crystal; symmetry; method; remark; top zone-centre optical mode [1/cm]
triclinic BiTaO4; P-1, triclinic; HSE; without LO-TO splitting; 929